hybrid DFT (HSE06) run on C21H15ClO (#9) finished: calculated band gap = 2.89 eV
hybrid DFT (HSE06) run on copper indium sulfide (#62) finished: calculated band gap = 1.29 eV; vs experiment: CuInS2 (phase not stated): band gap 1.55 eV (77 K)
hybrid DFT (HSE06) run on barium diselenide (#8) finished: calculated band gap = 1.98 eV
r2SCAN+rVV10 run on Hg(NO3)(OH) (P21/c) finished: calculated band gap = 2.37 eV
hybrid DFT (HSE06) run on CsLaGe2O6 (#15) finished: calculated band gap = 5.42 eV
r2SCAN+U run on FeAlTiO5 (#36) finished: calculated band gap = 2.72 eV
hybrid DFT (HSE06) run on FrMgGaF6 (#74) finished: calculated band gap = 8.00 eV
hybrid DFT (HSE06) run on CrPd5Au6 (#71) finished: calculated band gap = 0.00 eV
hybrid DFT (HSE06) run on Li4TlSbO6 (#5) finished: calculated band gap = 3.65 eV
hybrid DFT (HSE06) run on Bi4V2O11 (#1) finished: calculated band gap = 4.02 eV
r2SCAN+U run on Ba2CoF6 (#2) finished: calculated band gap = 3.87 eV
DFT (r2SCAN) run on AgAuIn (#107) finished: calculated band gap = 0.00 eV
hybrid DFT (HSE06) run on Tl3Mn2VF9 (#164) finished: calculated band gap = 2.22 eV
DFT (r2SCAN) run on SrY4S6 (Cmcm) finished: calculated band gap = 0.00 eV
hybrid DFT (HSE06) run on NaEuCoH6 (#216) finished: calculated band gap = 1.45 eV
hybrid DFT (HSE06) run on Li2PaCl6 (#136) finished: calculated band gap = 3.43 eV